HSE06 on r²SCAN geometries gives a Ga atom (bonded to 4 O; 3.97 Å from the defect) at interstitial H (charge -1; as a hydroxyl; nearest metals Ga at 2.5 Å, Zn at 2.6 Å, Ga at 2.7 Å, Zn at 2.8 Å and Ga at 3.0 Å) in gallium zinc oxide (amorphous, 5 Ga per 1 Zn) (remark: such values missed their lab check; a learned potential made the glass; metals trap two of the electrons) a quadrupole coupling C_Q of ⁷¹Ga of 29.5 MHz.

LAK on r²SCAN geometries predicts that a Ga atom (with a share of the trapped electrons; neighbours O at 1.88, 1.91 and 1.93 Å; nearest metal In at 2.63 Å; 2.63 Å from the defect) at interstitial H (charge -1; as a hydroxyl; nearest metals Ga at 2.5 Å, Ga at 2.5 Å, Ga at 2.6 Å, Ga at 2.6 Å and Ga at 2.9 Å) in indium gallium oxide (amorphous, 1 In per 5 Ga) (remark: such values missed their lab check; a learned potential made the glass; metals trap two of the electrons, and in HSE06 such forms are almost never as stable as charge +1; includes a lasting rearrangement of the glass) has a quadrupole coupling C_Q of ⁷¹Ga of -31.6 MHz and a field-gradient asymmetry η of 0.29.

DFT-r2SCAN predicts that a Ga atom (bonded to 4 O; 3.30 Å from the defect) at an O vacancy (charge +2; the missing O was bonded to 2 Ga and 1 Zn; nearest metals Zn at 1.7 Å, Ga at 2.2 Å, Ga at 2.6 Å, Ga at 3.1 Å and Zn at 3.1 Å) in gallium zinc oxide (amorphous, 2 Ga per 1 Zn) (remark: such values missed their lab check; a learned potential made the glass; includes a lasting rearrangement of the glass) has a quadrupole coupling C_Q of ⁷¹Ga of 19.2 MHz and a field-gradient asymmetry η of 0.60.